DFT results

At the HSE06@PBE level, monoclinic ordered Hf0.5Zr0.5O2 (space group No. 4) shows a calculated smallest direct gap of 5.776 eV. At the PBEsol0 level, a neutral Sn vacancy (V_Sn) in rhombohedral ordered Sn1.5Ge1.5N4 (space group No. 166) (calculated in a cell of 28 atoms) shows a calculated gap between filled and empty levels of 0.000 eV, a net spin moment of the cell of 4 μB and a largest spin moment on one atom of 0.493 μB. According to DFT (LDA), hexagonal C2NbV (space group No. 174) (remark: doubtful: it includes the strain energy of another functional's geometry) has a formation energy of 0.0 eV per atom. According to DFT-PBEsol, tetragonal GeO2 has a lattice constant a of 4.421 Å and a lattice constant c of 2.883 Å. Experimentally, it has a = 4.395, c = 2.859 Å (rutile). According to DFT-PBEsol, the (010) surface of TiIrSi2 (space group Pmc21) (9.3 Å film) has a surface energy of 1.8 J/m². According to DFT-PBE, a F-for-O substitution (F_O) in trigonal O2Ti (space group No. 152) (1 in every 18 substituted) has a net spin moment of the cell of 0.926 μB and a largest spin moment on one atom of 0.165 μB. According to AM05, the (001) surface of B20 MnSi (space group P213) (6.7 Å film) has a density of states within about 0.2 eV of the Fermi level of 0.619 states/eV per atom, a spin polarisation near the Fermi level of -35.94 % and a largest spin moment on one atom of 2.834 μB. At the PET-OMat-S (machine-learned potential) level, the CuPt-ordered GaP0.5As0.5(11-20) surface (d_slab = 8.0 Å) shows a surface energy of 0.6 J/m². According to DFT-PBE, an ultrathin sheet of CrO6Ru2 has a formation energy of -1.1 eV per atom. According to PET-OMat-S (machine-learned potential), CoPd2Ni (space group Cmmm) has an elastic Debye temperature of 377.5 K. According to DFT-PBE, the MnP-type GePt(100) surface (space group No. 62) (d_slab = 8.7 Å) has a density of states within about 0.2 eV of the Fermi level of 0.452 states/eV per atom. According to optB88-vdW, Cl substituting for Te in Mo2S2SeTe (space group P3m1) (1 in 4) has a calculated gap between filled and empty levels of 0.000 eV. According to BLYP, the orthorhombic CoFe5(010) surface (space group No. 65) (d_slab = 17.9 Å) has a density of states within about 0.2 eV of the Fermi level of 0.730 states/eV per atom, a spin polarisation near the Fermi level of -0.52 % and a largest spin moment on one atom of 2.638 μB. According to DFT-PBE, a neutral P-on-Ga antisite in InGaAlP3 (space group P3m1) (24-atom cell, from the pure elements) has a formation energy of 2.4 eV. At the DFT (LDA) level, orthorhombic AuCdSn8 (space group No. 21) (remark: doubtful) shows a density of states within about 0.2 eV of the Fermi level of 0.346 states/eV per atom. At the DFT-r2SCAN level, the orthorhombic GeMoO4(010) surface (space group No. 65) (d_slab = 10.1 Å) (remark: not the ground state) shows a work function of 5.3 eV. At the WC level, an ultrathin sheet of Bi2Se2Te shows a calculated band gap of 1.1 eV. According to MACE-MPA-0 (machine-learned potential), monoclinic GaN6Sc4Y (space group No. 10) has a formation energy of -1.5 eV per atom. At the AM05 level, TaGeSi (space group I4mm) shows a volume of 15 Å³ per atom. At the r2SCAN+D4 level, neutral interstitial Cl (Cl_i) in rorisite (CaClF) (calculated in a cell of 48 atoms) shows a net spin moment of the cell of 1 μB and a largest spin moment on one atom of 0.368 μB. According to DFT-PBE, the tetragonal ClCsFRb(110) surface (space group No. 99) (d_slab = 9.5 Å) has an electron affinity of 1.2 eV. According to PBE+D3(BJ), the (10-10) surface of wurtzite AlN (space group P63mc) (13.5 Å film) has an ionization energy of 5.7 eV. Experiment gives AlN (P63mc) an ionisation energy of 9.5 eV (air-exposed epitaxial film, unchanged after sputter and anneal, synchrotron ARUPS). At the DFT-PBEsol level, rhombohedral HgS2Ta (space group No. 166) shows a formation energy of -0.8 eV per atom. According to DFT (LDA), the orthorhombic AlAs3Ga2(110) surface (space group No. 36) (d_slab = 11.8 Å) (remark: doubtful: it includes the strain energy of another functional's geometry) has a surface energy of 0.8 J/m².